{"formula": "amorphous SiO2 of ordinary density, built by bond switching", "case": "reaction Si-O + H2O → Si-OH + H-O of one molecule with one Si-O bond, mean over 3 typical bonds", "xc": "r2SCAN on r2SCAN+rVV10 geometries", "remark": "barely checked against measurements; the glass is a bond-switching model; probably about 0.2 eV too low, to judge by coupled cluster on molecules; at some sites the attacked bond doesn't fully break; at some sites a higher saddle may lie on the way", "transition-state energy (relative to the free gas and the empty glass) [eV]": 1.75, "activation barrier (from the molecule's lowest state beside the bond) [eV]": 2.01}